- Cs<sub>2</sub>LiCmI<sub>6</sub> (Fm-3m, cubic): HSE06 hybrid DFT calculated bandgap 4.0 eV
- InPTe4 (P-42c): r²SCAN+rVV10 calculated bandgap 0.6 eV
- BaSrIn6 (P-6m2): r2SCAN meta-GGA calculated bandgap 0.0 eV
- Fe<sub>2</sub>BaCl<sub>8</sub> (C2/c, monoclinic): HSE06 hybrid DFT calculated bandgap 3.7 eV